- K$_2$ZnCl$_4$ (potassium tetrachlorozincate) (space group Pnma, orthorhombic): r²SCAN+rVV10 shifted to the HSE06 gap n$_a$(589 nm) 1.66, RI at 589 nm (along b) 1.64, RI at 589 nm (along c) 1.64
- La$_4$Ni$_2$In$_5$ (space group P2/m, monoclinic): DFT-r2SCAN optical reflectivity R at 450 nm 51 %, optical reflectivity R at 550 nm 55 %, optical reflectivity R at 633 nm 58 %, optical reflectivity R at 650 nm 59 %
- BaCu$_2$V$_2$O$_8$ (space group P-1, triclinic): DFT-r2SCAN hole mass 6° off the (010) normal 9.3 m₀, m$_h$ at 2° to [100] 13 m₀
- Ba$_2$Rh$_3$Bi$_5$ (space group Ibam, orthorhombic): r²SCAN+rVV10 plasma energy 2.32 eV, root mean square (RMS) electron velocity on the Fermi surface 3.57 ×10⁵ m/s, ρ$_{0λ}$ product 34.6 ×10⁻¹⁶ Ω m², minimum unscreened plasma frequency 2.02 eV, largest intraband plasma frequency 2.52 eV, ρ × λ (best axis) 30.8 ×10⁻¹⁶ Ω m²
- MnNi2Ga2 (space group P-3m1): DFT-r2SCAN magnetization 0.68 T, degree of spin polarisation at the Fermi energy 16 %
- Ti$_2$NiIrCu$_2$Ga$_2$ (space group P-4m2, tetragonal): DFT-r2SCAN C11 277 GPa, C12 91.2 GPa, C13 171 GPa, C33 200 GPa, C44 92.7 GPa, C66 15.8 GPa
- Pu(BF4)3 (space group P63/m): r²SCAN shifted to the HSE06 gap optical absorption edge at 1 μm⁻¹ (direct transitions only) 7.45 eV, theoretical offset of the absorption onset above the band gap 3.74 eV, optical absorption edge at 10 μm⁻¹ (direct transitions only) 8.42 eV, direct absorption coefficient at 589 nm 0.00 per μm, ideal solar conversion efficiency of a 0.5 micron thick PV cell without phonon-assisted absorption 0.1 %
- CsIO$_3$ (cesium iodate) (space group R3m, rhombohedral): r²SCAN shifted to the HSE06 gap ordinary index n$_o$ at 589 nm (E ⊥ c) 1.95, RI at 589 nm (along c) 1.77
- BaSeS (space group Cmcm, orthorhombic): DFT-HSE06 theoretical smallest direct gap 2.00 eV, theoretical band-gap energy (incl. SOC) 1.84 eV
- Rb$_3$K$_3$CaBr$_8$ (space group R-3m, rhombohedral): r²SCAN+rVV10 shifted to the HSE06 gap optical absorption edge at 1 μm⁻¹ (direct transitions only) 5.69 eV, theoretical offset of the absorption onset above the band gap 0.02 eV, optical absorption edge at 10 μm⁻¹ (direct transitions only) 6.44 eV, direct absorption coefficient at 589 nm 0.00 per μm, ideal solar conversion efficiency of a 0.5 micron thick PV cell without phonon-assisted absorption 0.0 %
- Ag2Co3(P2O7)2 (space group P-1): r²SCAN+U shifted to the HSE06 gap n(589 nm) at 24° from c 1.78, 589 nm refractive index along an indicatrix axis inclined at 17° to b 1.79, refractive index at 589 nm in a direction 28° from the a axis 1.81
- CaFeF$_5$ (space group P2$_1$/c, monoclinic): r²SCAN+U C46 11.0 GPa
- Y$_2$Ir$_7$B$_3$ (space group P6/mmm, hexagonal): DFT-r2SCAN density of states at the Fermi energy including spin-orbit interaction 0.51 per eV per atom, cohesion energy calculated with SO coupling 6.60 eV atom⁻¹
- BaAgZn (space group P6$_3$/mmc, hexagonal): DFT-r2SCAN hyperbolic bandwidth 0.00 eV, interband ε$_2$ averaged over 800–2500 nm 29
- Ti2RhPt5 (space group Pbam): DFT-r2SCAN theoretical E$_g$ 0.00 eV
- Y$_2$NiAs$_2$ (space group P6$_3$/mmc, hexagonal): DFT-r2SCAN absorption cross section per unit volume of a small sphere in water from 400 to 700 nm 14 μm²/μm³, absorption cross section per unit volume of a small sphere in water from 700 to 1350 nm 5.3 μm²/μm³